DFT results

Within r2SCAN with half a core hole, an O atom (neighbours Ga at 1.83 Å (which has 4 O), Zn at 1.92 Å (4 O), Zn at 1.95 Å (4 O)) in amorphous In-Ga-Zn oxide (In:Ga:Zn = 1:1:2) (defect-free, quenched sample 4, 1 eV broadening, energy scale calibrated to ZnO's measured peak) (remark: not checked against measurements; a learned potential made the glass) is found to have a cross section at the 1st of 2 maxima in the O K-edge NEXAFS spectrum of 1.03 Mb and an oxygen K-edge photoabsorption cross section at peak 2 of 2 of 1.01 Mb.
An F atom (bonded to Zn and Ga of the surface) of reacted CF2 (split into CF (on Ga and O) and F (on Ga and Zn)) on clean amorphous InGaZnO₄ (adsorbate coverage of 0.86 per nm²) was studied in r2SCAN+rVV10 (remark: one small patch, and a learned potential made the glass; other products may be lower), where its interatomic distance of the F-Zn bond (adsorbate to substrate) equals 1.98 Å, its interatomic distance of the F-Ga bond (adsorbate to substrate) equals 2.07 Å and its height h above the top non-H atom of the adsorbate-free slab equals -0.5 Å.
single Au atom on freestanding graphene with a divacancy reconstructed into three pentagons and three heptagons (adsorption configuration, supercell of 70 atoms excluding the adatom) was studied in r2SCAN+rVV10, where its work function of the atom-bearing side equals 4.67 eV.
the aqueous cleavage of the Si-O bond of Si(OH)-O at a corner of the prism Si6O9, on the edge between its two triangles, whose other corners bear H (a cluster model of SiO2) by F⁻ (3 further explicit waters, etchant at 1 mol/L, associative path) was studied in ωB97M-V/C-PCM//B3LYP-D4 (remark: this method missed its lab check), where its effective activation Gibbs energy at 25 °C (maximum rise above the lowest preceding minimum, reactants included) equals 52.6 kJ/mol and its per-bond log10 TST rate (rate in s⁻¹) for 1 M etchant at T = 25 °C equals 3.6.
A gallium self-interstitial neighboring substitutional phosphorus on the nitrogen site in hexagonal GaN (charge +1, atom: Ga with 2 N at 1.90 to 2.18 Å, 4 Ga at 2.24 to 2.62 Å and 1 P at 2.32 Å, part of the defect) was studied in PBEsol ΔSCF on r2SCAN geometries (remark: such values missed their lab check, which had only other elements), where its Ga 2p core-level binding energy shift from the defect-free crystal equals 0.41 eV.
Within r2SCAN+rVV10, the reaction CH(CH3)2* → H* + C3H6(g) (β-hydride elimination; the group's β H atom goes to a surface Ge atom that is two bonds from its site) at the two atoms of one dimer (Ge-CH(CH3)2 and Ge-H) on otherwise clean Si(001)-2×1, with its top layer of Ge (2.36 nm² cell) is found to have a zero-point correction to the activation barrier of -0.18 eV.
the reaction Si3H8* + Br* → SiH3SiH2SiH2* + HBr* on Si-terminated C54-TiSi2(111) precovered with 8.8 Br per nm² (surface cell area 1.36 nm²) was studied in optB88-vdW//rev-vdW-DF2 (remark: not checked against measurements; the surface itself rearranges; the layer rearranges into a lower form than its reference; it may split as it lands; an adsorbed state may be short-lived; the layer rearranges into a higher form than its reference, and a lower one may exist; the layer has a lower arrangement that the search missed; the search may have missed a lower arrangement of the layer; may include a further rebuilding of the surface; the layer is metastable), where its reaction energy with each species adsorbed separately equals 1.03 eV.
Within r2SCAN+rVV10, a loss peak (mostly the O-H stretch of OH bonded to two Al; the lower in wavenumber of 2 such) in the infrared difference spectrum (after less before, reacting groups only, field normal to the surface, 20 cm-1 line width) of the step O-H* + SiMe3(NMe2) → O-SiMe3* + HNMe2 on OH-terminated α-Al₂O₃(0001) with 15.3 bridging OH nm⁻² (cell area 1.4 nm²) (remark: such values missed their lab check in r2SCAN+rVV10; the product may have lower forms) is found to have a harmonic frequency ω of 3806 cm-1.
the surface reaction SiCH₃* + H* → CH₄* + Si* on the Si-terminated CoSi₂(111) surface was studied in harmonic transition-state theory on RPBE//rev-vdW-DF2, where its log10(k_f/s⁻¹) at 200 °C, per site at unit coverages equals -11.6, its log10(k_f/s⁻¹) at 300 °C, per site at unit coverages equals -7.3, its log10(k_f/s⁻¹) at 400 °C, per site at unit coverages equals -4.2 and its log10(k_rev/s⁻¹) at 300 °C, per site at unit coverages equals -6.5.
An O atom (bonded to 1 In and 3 Zn at 1.92 to 2.21 Å) in amorphous In-Zn oxide (In:Zn = 1:1) (defect-free, quenched sample 4) was studied in HSE06 on r2SCAN geometries (remark: such values missed their lab check; a learned potential made the glass), where its ¹⁷O quadrupolar coupling constant C_Q equals 2.82 MHz.
Within r2SCAN+rVV10, an O atom (in C2F3O2; bonded to C, and to 3 Mg of the surface) of the adsorbed product of the step OH* + CF3COOH → O2CCF3* + H2O on OH-terminated MgO(111) with a bridging OH density of 13.1 nm⁻² (adsorbate coverage of 1.09 per nm²) (remark: the product may have lower forms) is found to have an O–C bond length of 1.28 Å, a shortest adsorbate–surface O–Mg distance of 2.22 Å, a d_max(O–Mg_surf) of 2.27 Å and a height h above the top non-H atom of the adsorbate-free slab of 0.3 Å.
Within ωB97X-D3(BJ), gaseous Mo(CO)5(CNMe) (name: pentacarbonyl(methyl isocyanide)molybdenum) is found to have a Hirshfeld charge on Mo of 0.17 e, a least positive net Hirshfeld charge on one coordinated CO of -0.09 e, a highest Hirshfeld charge on any carbonyl ligand of -0.06 e and a Hirshfeld charge on the methyl isocyanide ligand of 0.14 e.
Within rev-vdW-DF2, a Me-amd overlayer on the Ru(101̄1) surface (0.93 nm² cell, Me-amd: N,N'-dimethylacetamidinate) (remark: not checked against measurements; a forced packing, past saturation) is found to have an E_f/adsorbate (mean) at 4.3 per nm², gas references CH₄, NH₃ and H₂ of 3.53 eV.
Zn(C₂H₅)₂(a) + MoF₅(a) → Zn(C₂H₅)₂F(a) + MoF₄(a) on a Mo(110) surface was studied in harmonic transition-state theory on rev-vdW-DF2 (remark: this method missed its lab check on barriers; no saddle, as the path falls straight to the products), where its log10(k_f/s⁻¹) at 200 °C, per site at unit coverages equals 12.7, its log10(k_f/s⁻¹) at 300 °C, per site at unit coverages equals 12.6 and its log10(k_f/s⁻¹) at 400 °C, per site at unit coverages equals 12.5.
Within DD-PBE0 on HSE06 geometries, substitutional nitrogen on the oxygen site in α-quartz GeO₂ (P3₁21) (charge 0, spin 1/2, about C1 symmetry, nucleus: O with 2 Ge at 1.74 to 1.75 Å, 3.29 Å from the atom with the most spin) is found to have a ¹⁷O A_iso of -3.19 MHz, an anisotropic part b of the ¹⁷O hyperfine interaction (A∥ = a_iso + 2b) of -0.97 MHz, an e²qQ/h for ¹⁷O of -7.56 MHz and a net spin within the atom's Voronoi cell of 0.006 electrons.
An O atom (bonded to Ru; one of 2 alike) of intact adsorbed RuO4 on H-capped Si(111) with H bonded 1:1 to the top-layer Si atoms (adsorbate coverage of 0.87 per nm²) was studied in r2SCAN on r2SCAN+rVV10 geometries (remark: at best metastable, as a reacted form is lower; a bond of the surface opens), where its ground-state Bader charge of O equals -0.61 e.
Within PBEsol on HSE06 geometries, interstitial Si in 3C-SiC (F-43m) (3C polytype, charge +1, spin 1/2, about Cs symmetry, nucleus: Si with 3 C at 1.77 to 1.98 Å and 4 Si at 2.14 to 2.39 Å, part of the defect, 2.14 Å from the atom with the most spin) (remark: this charge is never the stable one; the state is in doubt; the isotropic part lacks core polarization) is found to have a Fermi-contact hyperfine coupling a for silicon-29 of -7.42 MHz and an anisotropic ²⁹Si hyperfine constant b (A∥ = a + 2b) of -5.12 MHz.
Within ωB97X-D3(BJ), gaseous HfEt⁺ (singlet, rearranged, cation of: ethylhafnium) is found to have a shortest Hf–C interatomic distance of 2.088 Å.
Within r2SCAN-D4//ωB97X-D3(BJ), the gas-phase dissociation Hf(NMe2)3(OH) → Hf(NMe2)3 + OH (remark: not checked against measurements) is found to have a bond dissociation energy (BDE) at 0 K of 5.63 eV.
Within detailed balance with unit sticking on optB88-vdW//rev-vdW-DF2, C₂H₄ on the (211) surface of rhodium (remark: the same calculation in rev-vdW-DF2 missed its lab check on binding energies) is found to have a log10(k_d/s⁻¹) for desorption at 200 °C of 0.1, a log10(k_d/s⁻¹) for desorption at 300 °C of 2.9 and a log10(k_d/s⁻¹) for desorption at 400 °C of 4.8.
Within r²SCAN, a Ga atom (bonded to 4 O; 3.00 Å from the defect) at interstitial H (charge -1; as H on metal; nearest metals In at 1.8 Å, In at 2.0 Å, In at 2.9 Å, In at 3.0 Å and Ga at 3.0 Å) in a-In–Ga–Zn–O with cation ratio In:Ga:Zn = 4:1:1 (remark: not checked against measurements; a learned potential made the glass; usually not the lowest form at this charge; without the cell's charged background, about 0.2 eV higher per unit of positive charge; with the core hole its sign may differ) is found to have an initial-state Ga 1s binding energy relative to the average for gallium in the defect-free film of -0.13 eV and a change in the atom's initial-state Ga 1s binding energy on introducing the defect of -0.02 eV.
a free-standing (0001) film of 5 cation layers cut from layered hexagonal (P63/mmc) AlN (indexed on a 3.3 × 3.3 × 4.1 Å cell, bare) was studied in r2SCAN+rVV10 (remark: not checked against measurements), where its average Bader charge per cation in cation layer 1 from each surface, both sides averaged equals 2.41 e, its average Bader charge per cation in cation layer 2 from each surface, both sides averaged equals 2.45 e and its average Bader charge per cation in cation layer 3 from each surface, both sides averaged equals 2.45 e.
Within optB88-vdW//r2SCAN+rVV10, the reaction SiH3(NiPr2) → SiH2(NiPr2)* + H* (SiH3(NiPr2) = (diisopropylamino)silane) on bare (110) face of tungsten (1.13 nm² supercell) (remark: not checked against measurements; other bonds change too) is found to have an energy of the adsorbed products relative to the separated reactants of -3.32 eV.
Within HSE06 on r2SCAN geometries, an In atom (bonded to 6 O; 3.58 Å from the defect) at an O vacancy holding one H (charge +1; as H on metal; the missing O was bonded to 1 In and 2 Zn; nearest metals Zn at 1.9 Å, In at 2.0 Å, Zn at 2.0 Å, In at 3.2 Å and Zn at 3.3 Å) in a-InZnO (In:Zn = 1:2) (remark: such values missed their lab check, which had only other elements; a learned potential made the glass) is found to have a ¹¹⁵In quadrupolar coupling constant C_Q of 137 MHz.
gaseous V(SH) (name: (sulfanyl)vanadium) was studied in B2GP-PLYP-D3(BJ)//ωB97X-D3(BJ) (remark: not checked against measurements), where its IE_v equals 6.92 eV, its first adiabatic ionization energy equals 6.90 eV and its electron affinity E(optimized neutral) − E(optimized anion) equals 1.05 eV.
The jump of one matrix molybdenum atom into an adjacent vacant molybdenum site in Al₈Mo₃ (C2/m) (jump between crystallographically equivalent 4i Mo sites 3.33 Å apart, Δr = (-0.19, 0, -0.32) in direct coordinates, unit cell with beta = 101 deg) was studied in r2SCAN + a wind-force scattering model (remark: this method missed its lab check; the scattering model may not suit this case; may be far off, as the crystal has few carriers; the calculated sign isn't robust; its sign is often wrong in transition metals), where its wind effective valence times resistivity, K, with the current parallel to the atomic jump (negative sign for a wind force along the electron flow) equals -4008 micro-ohm cm.
the transition state for diffusion of F into the Si-terminated Mo3Si(110) surface (1.5 F atoms/nm², between its most stable site on the surface and that up to 2.15 Å deep) was studied in rev-vdW-DF2 (remark: the saddle leads to a state with a displaced host atom), where its maximum atomic displacement d_max in the host equals 1.39 Å and its host-lattice strain energy equals 2.95 eV.
gaseous Fe(thd)3 (from the crystal with space group C2/c, 4 formula units per primitive cell, hypothetical packing copied from the Sc analogue, an ordered model of a disordered crystal) was studied in rev-vdW-DF2, where its dipole moment equals 1.82 D and its mean distance between bonded iron and oxygen atoms equals 2.011 Å.
gaseous Zn(vinyl)2 (name: divinylzinc) was studied in ωB97X-D3(BJ), where its r(Zn-C) (center to ligand) equals 1.926 Å and its carbon–zinc–carbon angle equals 179 degrees.
the gas-phase dissociation WF2Cl⁻ → WF2 + Cl⁻ was studied in ωB97M-V//ωB97X-D3(BJ) (remark: not checked against measurements; a ground state's spin is unsure), where its reaction energy for dissociation at 0 K equals 1.58 eV.
Within one-shot HSE06 on r2SCAN+rVV10 orbitals and geometries, a free-standing (101) film of 6 cation layers cut from tetragonal (P42/nmc) HfO2 (indexed on a 3.6 × 3.6 × 5.2 Å cell, 1×2 cell, bare, doped with 2 Al for Hf and 1 O vacancy per 89 Å² cell, dopants in the middle layers) (remark: not checked against measurements; the doped film is only metastable; the k-mesh can miss a band edge) is found to have a surface ionization potential on the side where the vacuum level lies higher of 7.99 eV, an ionisation energy I measured to the lower of the slab's two vacuum levels of 7.80 eV, an E_EA on the high-vacuum-level side of the film of 2.17 eV, an E_EA on the low-vacuum-level side of the slab of 1.97 eV and a calculated bandgap energy (counting any surface states) of 5.82 eV.
Within r2SCAN-D4/SMD//B3LYP-D4, the HF-induced splitting of the Si–N bond in a water-solvated silicon nitride cluster (Si(NH₂)F₂-N(SiH₃)₂) (3 additional explicit water molecules, 1 M etchant, associative pathway, not the lowest path found) (remark: this method missed its lab check; ωB97M-V's Si-N barriers are far below those from measured etch rates) is found to have an effective activation Gibbs energy at 25 °C (maximum rise above the lowest preceding minimum, reactants included) of 35.6 kJ/mol.